Within r²SCAN, orthorhombic Mg<sub>2</sub>FeRuGe<sub>2</sub> [Ibam] is found to have a largest spin moment within a sphere of 2.60 μB.

Within r²SCAN, Sr2Au6Zn3 [R-3c] is found to have a mean Bader basin volume (Sr) of 18.2 Å³, a mean Bader basin volume (Au) of 24.7 Å³ and a mean Bader basin volume (Zn) of 13.6 Å³.

Within r²SCAN, monoclinic Ca<sub>2</sub>AgO<sub>3</sub> [C2/m] is found to have a distance to the next valence band of its spin of 0.56 eV.

Within r²SCAN, rhombohedral BaSr<sub>2</sub>Pd<sub>9</sub> [R-3m] is found to have an electrons per atom (filled shells, Ba 5p) of 6.0, a band centre from the Fermi level (filled shells, Ba 5p) of -12.94 eV, an electrons per atom (filled shells, Pd 4d) of 9.5 and a band centre from the Fermi level (filled shells, Pd 4d) of -2.36 eV.

Within GW (G0W0@r²SCAN), paraelectric LiNbO<sub>3</sub> is found to have a theoretical least direct gap of 4.17 eV, a quasiparticle weight at valence top of 0.73, a quasiparticle weight at conduction bottom of 0.78, a theoretical band gap with spin-orbit coupling of 4.03 eV and a theoretical least direct gap with spin-orbit coupling of 4.14 eV. When LiNbO3 (R3c) is measured, the smallest direct gap is 4.0 eV (single crystal, 298 K, direct transition) and the optical gap is 3.9 eV (single crystal, 298 K, approximate, absorption edge near 320 nm, undoped, unreduced).

orthorhombic In<sub>3</sub>Ti<sub>2</sub>Cl<sub>9</sub> [Cmc2<sub>1</sub>] was studied in r²SCAN+U+rVV10, where its volume equals 26.2 Å³/atom.

Within r²SCAN, monoclinic La<sub>3</sub>Ir<sub>2</sub>Ga<sub>4</sub> [C2/m] is found to have an absorption of a small sphere in water (400 to 700 nm) of 16 μm²/μm³ and an absorption of a small sphere in water (700 to 1350 nm) of 5.3 μm²/μm³.

GaPOS3 [P1] was studied in r²SCAN, where its elastic constant (C44) equals 31.0 GPa, its elastic constant (C55) equals 35.4 GPa, its elastic constant (C66) equals 16.8 GPa, its elastic constant (C14) equals -2.9 GPa, its elastic constant (C15) equals -10.3 GPa and its elastic constant (C16) equals 0.4 GPa.

Within r²SCAN, orthorhombic ZrPtZn<sub>2</sub> [Cmcm] is found to have an electrons per atom (filled shells, Zr 4d) of 3.3, a band centre from the Fermi level (filled shells, Zr 4d) of -2.25 eV, an electrons per atom (filled shells, Pt 5d) of 9.1, a band centre from the Fermi level (filled shells, Pt 5d) of -3.74 eV, an electrons per atom (filled shells, Zn 3d) of 9.9 and a band centre from the Fermi level (filled shells, Zn 3d) of -7.39 eV.

tetragonal Ta<sub>2</sub>Rh<sub>9</sub>Zn [P4/mmm] was studied in r²SCAN, where its nearest neighbours (Ta–Rh) equals 2.68 Å, its nearest neighbours (Rh–Rh) equals 2.71 Å and its nearest neighbours (Rh–Zn) equals 2.71 Å.

RbAcW2O8 [C2/m] was studied in r²SCAN, where its nearest neighbours (W–O) equals 1.77 Å, its nearest neighbours (Ac–O) equals 2.55 Å and its nearest neighbours (Rb–O) equals 2.71 Å.

SrBi2S4 [Cmcm] was studied in r²SCAN+rVV10 shifted to the HSE06 gap, where its refractive index at long wavelengths equals 3.18, its electronic permittivity equals 10.1, its refractive index at 589 nm equals 3.80, its birefringence at long wavelengths equals 0.238, its birefringence at 589 nm equals 0.628 and its onset of direct absorption at 1 per μm equals 1.80 eV.

hexagonal Ti<sub>3</sub>SbTe<sub>3</sub> [P6<sub>3</sub>/m] was studied in r²SCAN+rVV10, where its volume equals 26.6 Å³/atom.

trigonal PbZrV<sub>2</sub>O<sub>8</sub> [P-3m1] was studied in r²SCAN, where its field gradient Vzz (Pb) equals -27.0 ×10²¹ V/m², its field gradient's asymmetry (Pb) equals 0.00, its field gradient Vzz (Zr) equals -7.40 ×10²¹ V/m², its field gradient's asymmetry (Zr) equals 0.00, its quadrupole coupling size (Zr) equals 31.5 MHz and its highest NQR line (Zr) equals 9.44 MHz.

NbRhPt3 [Cmcm] was studied in r²SCAN, where its volume equals 15.3 Å³/atom.

Within r²SCAN, Sc2Hf3Fe2 [C2/m] is found to have an elastic constant (C11) of 135 GPa, an elastic constant (C12) of 64.4 GPa, an elastic constant (C13) of 77.0 GPa, an elastic constant (C22) of 153 GPa, an elastic constant (C23) of 70.2 GPa and an elastic constant (C33) of 143 GPa.